Calculated properties

Compound  Space group  Case  Functional  Remark  Principal value of A(⁶⁹Ga) closest to zero [MHz]  Middle principal value of A(⁶⁹Ga) by magnitude [MHz]  ⁶⁹Ga principal hyperfine coupling constant (largest in magnitude) [MHz]
hexagonal GaN  -  substitutional F impurity at the N site complexed with a substitutional P impurity at the N site (F(N)–P(N)), charge +1, spin 1/2, about C1 symmetry, nucleus: Ga with 4 N at 1.93 to 1.95 Å, 5.17 Å from the atom with the most spin  HSE  this charge is never the stable one; the isotropic part lacks core polarization  42.4  42.8  51.5
beta-Ga2O3  No. 12  substitutional Rh impurity at the Ga site (Rh(Ga)), charge +2, spin 1, on the Ga site with 6 O at a mean 2.00 Å, about Cs symmetry, nucleus: Ga with 6 O at 1.91 to 2.10 Å, 3.12 Å from the atom with the most spin, mean of 2 alike  HSE  the isotropic part lacks core polarization  -10.8  -11.8  -11.9